Simulation summary

r²SCAN ΔSCF on r²SCAN+rVV10 geometries gives a C atom (in CH3In; bonded to 3 H and In) of reacted InMe3 (split into CH3In (on Ta) and 2 × CH3 (on Ta)) on uncovered (110) face of tantalum (areal coverage of 0.81 per square nanometer) (remark: not checked against measurements; other products may be lower; a charge-transfer final state, so the main line may lie higher) a core-level C 1s binding-energy shift (relative to C bonded to 3 H and In in gaseous InMe3, after adding the adsorbate-free surface's work function) of -0.86 eV and a final-state (screening) part of the C 1s shift (relative to C bonded to 3 H and In in gaseous InMe3, after adding the adsorbate-free surface's work function) of -2.03 eV.
r²SCAN ΔSCF on r²SCAN+rVV10 geometries gives a C atom (in a molecule with no bond to the surface; bonded to 2 H, O and C; one of 3 alike) of intact adsorbed B(OEt)3 on (101)-oriented α-cristobalite SiO2 with a single-silanol surface concentration of 4.9 × 10¹⁴ cm⁻² (areal coverage of 0.61 per square nanometer) (remark: not checked against measurements) a core-level C 1s binding-energy shift (relative to C bonded to 2 H, O and C in gaseous B(OEt)3) of 0.44 eV, an initial-state part of the C 1s shift (relative to C bonded to 2 H, O and C in gaseous B(OEt)3) of 1.14 eV and a final-state (screening) part of the C 1s shift (relative to C bonded to 2 H, O and C in gaseous B(OEt)3) of -0.70 eV.
HSE06 ΔSCF on r²SCAN+rVV10 geometries gives a C atom (bonded to H, N and C; one of 2 alike) of intact adsorbed pyridine on bare hexagonal La2O3(0001) (coverage 0.83 per nm²) (remark: not checked against measurements; a little less sure, as it converged slowly) a core-level C 1s binding-energy shift (relative to C bonded to H, N and C in gaseous pyridine) of -0.22 eV.
r²SCAN ΔSCF on r²SCAN+rVV10 geometries predicts that a C atom (in C2H5; bonded to 2 H and C, and to Ga of the surface) of reacted ZnEt2 (split into C2H5Zn (on Ga and O) and C2H5 (on Ga)) on beta-Ga2O3 (010) (clean surface) (areal coverage of 0.73 per square nanometer) (remark: not checked against measurements; the surface is metastable, as it has a lower form; other products may be lower) has a core-level C 1s binding-energy shift (relative to C bonded to 2 H, C and Zn in gaseous ZnEt2) of 0.01 eV, an initial-state part of the C 1s shift (relative to C bonded to 2 H, C and Zn in gaseous ZnEt2) of 1.18 eV and a final-state (screening) part of the C 1s shift (relative to C bonded to 2 H, C and Zn in gaseous ZnEt2) of -1.17 eV.
r²SCAN ΔSCF on r²SCAN+rVV10 geometries predicts that a C atom (in C3H9Si; bonded to 3 H and Si; one of 3 alike) of reacted SiMe3Cl (split into C3H9FSi (with F from the slab, with no bond to the surface) and Cl (on Ga)) on GaN(10-10), with one F on each top Ga and one H on each top N (areal coverage of 1.01 per square nanometer) (remark: not checked against measurements; other products may be lower) has a core-level C 1s binding-energy shift (relative to C bonded to 3 H and Si in gaseous SiMe3Cl) of -0.26 eV, an initial-state part of the C 1s shift (relative to C bonded to 3 H and Si in gaseous SiMe3Cl) of 0.56 eV and a final-state (screening) part of the C 1s shift (relative to C bonded to 3 H and Si in gaseous SiMe3Cl) of -0.82 eV.
RPBE ΔSCF on r²SCAN+rVV10 geometries gives a C atom (bonded to 3 H and C) of intact adsorbed Pt(MeCp)Me3 on bare Rh(111) (coverage 1.01 per nm²) (remark: not checked against measurements; partly dissociated, with a bond stretched by over 18%) a core-level C 1s binding-energy shift (relative to C bonded to 3 H and C in gaseous Pt(MeCp)Me3, after adding the adsorbate-free surface's work function) of -1.74 eV.
r²SCAN ΔSCF on r²SCAN+rVV10 geometries predicts that a C atom (in C5H7O2, which has no bond to the surface; bonded to O and 2 C; one of 2 alike) of reacted acetylacetone (enol) (split into C5H7O2 (with no bond to the surface) and H (on N)) on β-Si3N4 (0001) with surface densities of 6.0 nm⁻² for NH2 and 6.0 nm⁻² for NH (areal coverage of 0.67 per square nanometer) (remark: not checked against measurements; other products may be lower) has a core-level C 1s binding-energy shift (relative to C bonded to O and 2 C in gaseous Hacac, C-O 1.25 Å, C-C 1.43 to 1.50 Å) of -2.40 eV, an initial-state part of the C 1s shift (relative to C bonded to O and 2 C in gaseous Hacac, C-O 1.25 Å, C-C 1.43 to 1.50 Å) of -1.33 eV and a final-state (screening) part of the C 1s shift (relative to C bonded to O and 2 C in gaseous Hacac, C-O 1.25 Å, C-C 1.43 to 1.50 Å) of -1.07 eV.
r²SCAN ΔSCF on r²SCAN+rVV10 geometries predicts that a C atom (bonded to H and 2 C; one of 4 alike) of intact adsorbed benzotriazole on hydroxylated monoclinic HfO2(-111) surface (2.3 terminal OH/nm², 2.3 bridging OH/nm²) (areal coverage of 0.76 per square nanometer) (remark: not checked against measurements) has a core-level C 1s binding-energy shift (relative to C bonded to H and 2 C in gaseous benzotriazole, a mean over 4 such atoms) of -0.23 eV, an initial-state part of the C 1s shift (relative to C bonded to H and 2 C in gaseous benzotriazole, a mean over 4 such atoms) of 0.66 eV and a final-state (screening) part of the C 1s shift (relative to C bonded to H and 2 C in gaseous benzotriazole, a mean over 4 such atoms) of -0.89 eV.
HSE06 ΔSCF on r²SCAN+rVV10 geometries gives a C atom (in CH3; bonded to 3 H, and to C of the surface) of reacted InMe3 (split into CH3In (on C and Si), CH3 (on Si) and CH3 (on C)) on clean hexagonal 4H-SiC(11-20) (areal coverage of 0.93 per square nanometer) (remark: not checked against measurements; other products may be lower) a core-level C 1s binding-energy shift (relative to C bonded to 3 H and In in gaseous InMe3) of 0.57 eV.
r²SCAN ΔSCF on r²SCAN+rVV10 geometries predicts that a C atom (bonded to 3 H and Si; one of 3 alike) of intact adsorbed SiMe3(NMe2) on bare GaAs(110) (coverage 0.74 per nm²) (remark: not checked against measurements) has a core-level C 1s binding-energy shift (relative to C bonded to 3 H and Si in gaseous SiMe3(NMe2)) of -0.09 eV.
r²SCAN ΔSCF on r²SCAN+rVV10 geometries gives a C atom (in C7H10Pt; bonded to H and 2 C; one of 2 alike) of reacted Pt(MeCp)Me3 (split into C7H10Pt (on Co) and 2 × CH3 (on Co)) on uncovered (0001) face of cobalt (areal coverage of 1.19 per square nanometer) (remark: not checked against measurements; other products may be lower) a core-level C 1s binding-energy shift (relative to C bonded to H, 2 C and Pt in gaseous Pt(MeCp)Me3, a mean over 4 such atoms, after adding the adsorbate-free surface's work function) of -1.41 eV, an initial-state part of the C 1s shift (relative to C bonded to H, 2 C and Pt in gaseous Pt(MeCp)Me3, a mean over 4 such atoms, after adding the adsorbate-free surface's work function) of 0.80 eV and a final-state (screening) part of the C 1s shift (relative to C bonded to H, 2 C and Pt in gaseous Pt(MeCp)Me3, a mean over 4 such atoms, after adding the adsorbate-free surface's work function) of -2.21 eV.
PBEsol ΔSCF on HSE06 geometries gives a C atom (bonded to 4 Si at 1.84 to 1.93 Å; 2.1 Å from the defect's centre; 2.9 Å into the 4H-SiC from the interface) at interstitial H (charge -1; 1.7 Å into the 4H-SiC from the interface) in a stack of SiO2-covered 4H-SiC(1-100) (remark: atoms' shifts narrowly missed their lab check; one small model of the interface) a core-level C 1s binding-energy shift (relative to the mean line inside the 4H-SiC without the defect) of -0.44 eV, an initial-state part of the C 1s shift (relative to the mean line inside the 4H-SiC without the defect) of -0.47 eV and a final-state (screening) part of the C 1s shift (relative to the mean line inside the 4H-SiC without the defect) of 0.03 eV.
HSE06 ΔSCF on r²SCAN+rVV10 geometries predicts that a C atom (in CH3S; bonded to 3 H and S) of reacted MeSH (split into CH3S (on Zr) and H (on O)) on pristine (-111) facet of m-ZrO2 (areal coverage of 0.75 per square nanometer) (remark: not checked against measurements; other products may be lower) has a core-level C 1s binding-energy shift (relative to C bonded to 3 H and S in gaseous MeSH) of -1.51 eV.
PBEsol ΔSCF on r²SCAN+rVV10 geometries predicts that a C atom (in C9H21O3Ti; bonded to 3 H and C; one of 6 alike) of the adsorbed product of the step O-H* + Ti(OiPr)4 → O-Ti(OiPr)3* + iPrOH on hydroxylated wurtzite ZnO(10-10) with 3.0 terminal OH, 3.0 bridging OH and 3.0 H2O per nm² (areal coverage of 0.75 per square nanometer) (remark: not checked against measurements; the product may have lower forms) has a core-level C 1s binding-energy shift (relative to C bonded to 3 H and C in gaseous Ti(OiPr)4) of -0.64 eV.
r²SCAN ΔSCF gives the C-C pair (CB–CN) in BN (No. 216) (charge 0, atom: C with 1 C at 1.50 Å and 3 N at 1.53 Å, part of the defect) (remark: such values missed their lab check) a core-level C 1s binding-energy shift (relative to C on N's site at charge -1) of 7.67 eV, an initial-state part of the C 1s shift (relative to C on N's site at charge -1) of 7.92 eV and a final-state (screening) part of the C 1s shift (relative to C on N's site at charge -1) of -0.25 eV.
HSE06 ΔSCF on r²SCAN+rVV10 geometries gives a C atom (in C8H25N4Zr; bonded to 3 H and N; one of 8 alike) of reacted Zr(NMe2)4 (turned into C8H25N4Zr (with H from the slab, on O)) on Si0.5Ge0.5(100) with Si–OH and Ge–H on every dimer, alternating sides along the dimer row (areal coverage of 0.82 per square nanometer) (remark: not checked against measurements; one random arrangement of the alloy; other products may be lower) a core-level C 1s binding-energy shift (relative to C bonded to 3 H and N in gaseous Zr(NMe2)4, a mean over 8 such atoms) of -0.55 eV.
r²SCAN ΔSCF on r²SCAN+rVV10 geometries predicts that a C atom (in C12H30MoN4; bonded to N and 3 C; one of 2 alike) of reacted Mo(NtBu)2(NMe2)2 (split into C10H24MoN3 (on W) and C2H6N (on W)) on bare W(110) (coverage 0.67 per nm²) (remark: not checked against measurements; other products may be lower) has a core-level C 1s binding-energy shift (relative to C bonded to N and 3 C in gaseous Mo(NtBu)2(NMe2)2, after adding the adsorbate-free surface's work function) of -0.23 eV, an initial-state part of the C 1s shift (relative to C bonded to N and 3 C in gaseous Mo(NtBu)2(NMe2)2, after adding the adsorbate-free surface's work function) of 1.58 eV and a final-state (screening) part of the C 1s shift (relative to C bonded to N and 3 C in gaseous Mo(NtBu)2(NMe2)2, after adding the adsorbate-free surface's work function) of -1.81 eV.
HSE06 ΔSCF on r²SCAN+rVV10 geometries predicts that a C atom (in C6H14N; bonded to H, N and 2 C; one of 2 alike) of the adsorbed product of the step SiH3(NiPr2) → SiH3* + NiPr2* on AlN(10-10) (clean surface) (areal coverage of 1.08 per square nanometer) (remark: not checked against measurements; the product may have lower forms) has a core-level C 1s binding-energy shift (relative to C bonded to H, N and 2 C in gaseous SiH3(NiPr2)) of -0.75 eV.
HSE06 ΔSCF on r²SCAN+rVV10 geometries gives a C atom (in C8H19N2OW; bonded to N and 3 C; one of 2 alike) of the adsorbed product of the step O-W(NtBu)2(NMe2)* + H2O → O-W(NtBu)2(OH)* + HNMe2 (earlier: W(NtBu)2(NMe2)2 binds at O-H and loses NMe2 as HNMe2) on am-InGaZnO4 with a surface OH concentration of 6.9 per nm² (areal coverage of 0.86 per square nanometer) (remark: not checked against measurements; one small patch, and a learned potential made the glass; the surface is metastable, as it has a lower form; the product may have lower forms) a core-level C 1s binding-energy shift (relative to C bonded to N and 3 C in gaseous W(NtBu)2(NMe2)2) of -0.22 eV.
PBEsol ΔSCF on r²SCAN+rVV10 geometries predicts that a C atom (in C6H18N3Zr; bonded to 3 H and N; C-N 1.47 Å; one of 5 alike) of reacted ZrCp(NMe2)3 (split into C6H18N3Zr (on Al and O) and C5H5 (on Al)) on clean (0001)-oriented α-Al2O3 surface (areal coverage of 0.73 per square nanometer) (remark: not checked against measurements; other products may be lower) has a core-level C 1s binding-energy shift (relative to C bonded to 3 H and N in gaseous ZrCp(NMe2)3) of 0.05 eV.
r²SCAN ΔSCF on r²SCAN+rVV10 geometries gives a C atom (in C4H10N; bonded to 3 H and C; one of 3 alike) of the adsorbed product of the step SiH2(NHtBu)2 → SiH2(NHtBu)* + NHtBu* on TiN(100) (clean surface) (areal coverage of 0.86 per square nanometer) (remark: not checked against measurements; the program warned about the relaxation's electronic state; the product may have lower forms; the hole is probably overscreened in this small cell) a core-level C 1s binding-energy shift (relative to C bonded to 3 H and C in gaseous SiH2(NHtBu)2, after adding the adsorbate-free surface's work function) of -1.51 eV and a final-state (screening) part of the C 1s shift (relative to C bonded to 3 H and C in gaseous SiH2(NHtBu)2, after adding the adsorbate-free surface's work function) of -1.69 eV.
RPBE ΔSCF on r²SCAN+rVV10 geometries predicts that a C atom (bonded to 3 H and C; one of 3 alike) of intact adsorbed (3-aminopropyl)triethoxysilane on bare Cu(111) (coverage 0.67 per nm²) (remark: not checked against measurements) has a core-level C 1s binding-energy shift (relative to C bonded to 3 H and C in gaseous APTES, after adding the adsorbate-free surface's work function) of -0.94 eV.
r²SCAN ΔSCF on r²SCAN+rVV10 geometries gives a C atom (in C4H12N2Ti; bonded to 3 H and N; one of 4 alike) of the adsorbed product of the step O-H* + O-Ti(NMe2)3* → (O)2Ti(NMe2)2* + HNMe2 (earlier: Ti(NMe2)4 binds at O-H and loses NMe2 as HNMe2) on am-Ta2O5 with a surface OH concentration of 4.7 per nm² (areal coverage of 0.79 per square nanometer) (remark: not checked against measurements; one small patch, and a learned potential made the glass; the surface is metastable, as it has a lower form; the product may have lower forms) a core-level C 1s binding-energy shift (relative to C bonded to 3 H and N in gaseous Ti(NMe2)4, a mean over 8 such atoms) of -0.84 eV, an initial-state part of the C 1s shift (relative to C bonded to 3 H and N in gaseous Ti(NMe2)4, a mean over 8 such atoms) of 0.09 eV and a final-state (screening) part of the C 1s shift (relative to C bonded to 3 H and N in gaseous Ti(NMe2)4, a mean over 8 such atoms) of -0.93 eV.
RPBE ΔSCF on r²SCAN+rVV10 geometries predicts that a C atom (bonded to O and Co, and to 3 Ru of the surface; one of 3 alike) of intact adsorbed Co(CO)3(NO) on Ru(0001)-(2×2) with 0.25 ML of O in hcp sites (areal coverage of 0.99 per square nanometer) (remark: not checked against measurements) has a core-level C 1s binding-energy shift (relative to C bonded to O and Co in gaseous Co(CO)3(NO), after adding the adsorbate-free surface's work function) of -3.09 eV.
PBEsol ΔSCF on r²SCAN+rVV10 geometries predicts that a C atom (in C2H2F3O2; bonded to 3 F and C) of reacted CF3COOH (turned into C2H2F3O2 (with H from the slab, on Si)) on H–Si(111) (one Si–H bond per top-layer atom) (areal coverage of 0.87 per square nanometer) (remark: not checked against measurements; other products may be lower) has a core-level C 1s binding-energy shift (relative to C bonded to 3 F and C in gaseous CF3COOH) of -2.09 eV.
PBEsol ΔSCF on r²SCAN+rVV10 geometries gives a C atom (bonded to 3 H and Al; one of 2 alike) of intact adsorbed AlMe3 on clean Ge(100)-p(2×2) with buckled dimers (areal coverage of 0.78 per square nanometer) (remark: not checked against measurements; at best metastable, as a reacted form is lower) a core-level C 1s binding-energy shift (relative to C bonded to 3 H and Al in gaseous AlMe3) of -1.25 eV.
PBEsol ΔSCF on r²SCAN+rVV10 geometries gives a C atom (in C2H6N; bonded to 3 H and N; one of 2 alike) of the adsorbed product of the step Hf(NMe2)4 → Hf(NMe2)3* + NMe2* on bare rutile TiO2(110) (coverage 0.87 per nm²) (remark: not checked against measurements; the product may have lower forms) a core-level C 1s binding-energy shift (relative to C bonded to 3 H and N in gaseous Hf(NMe2)4, a mean over 8 such atoms) of 0.26 eV.
RPBE ΔSCF on r²SCAN+rVV10 geometries gives a C atom (bonded to 3 H and Si) of intact adsorbed SiMeCl3 on uncovered (110) face of molybdenum (areal coverage of 0.89 per square nanometer) (remark: not checked against measurements; at best metastable, as a reacted form is lower) a core-level C 1s binding-energy shift (relative to C bonded to 3 H and Si in gaseous SiMeCl3, after adding the adsorbate-free surface's work function) of -1.39 eV.
RPBE ΔSCF on r²SCAN+rVV10 geometries predicts that a C atom (bonded to H, 2 C and Ir; one of 5 alike) of intact adsorbed (1,3-cyclohexadiene)(methylcyclopentadienyl)iridium on uncovered (111) face of iridium (areal coverage of 0.98 per square nanometer) (remark: not checked against measurements; partly dissociated, with a bond stretched by over 18%) has a core-level C 1s binding-energy shift (relative to C bonded to H, 2 C and Ir in gaseous Ir(MeCp)(chd), a mean over 5 such atoms, after adding the adsorbate-free surface's work function) of -0.41 eV.